{"compound": "diffusion of the pair of substitutional Cl and a vacancy on Al sites along the Σ5 (310)[001] symmetric tilt grain boundary in L12 Al3Sc", "method": "RPBE", "remark": "not checked against measurements", "segregation energy from the same defect in bulk Al3Sc (negative if bound) [eV]": -2.11}
{"compound": "diffusion of the interstitial N along the coincidence interface of Al3Sc(111) with Si-terminated 3C-SiC(111)", "system": "matched at 4:13 surface cells, rotated by 13.9°, SiC strained by 4.1% and 4.1%", "method": "DFT-PBEsol", "remark": "the same calculation in r2SCAN missed its lab check; an idealized interface", "segregation energy from the same defect in bulk Al3Sc (negative if bound) [eV]": -1.45}
{"compound": "diffusion of the pair of substitutional S and a vacancy on Al sites along the coincidence interface of Al3Sc(111) with N-terminated WC-type TaN(0001)", "system": "near-coincidence 1:4 cell, rotated through 0°, TaN layer under -1.6% and -1.6% in-plane strain", "method": "DFT-PBEsol", "remark": "the same calculation in r2SCAN missed its lab check; an idealized interface", "segregation energy from the same defect in bulk Al3Sc (negative if bound) [eV]": -0.75}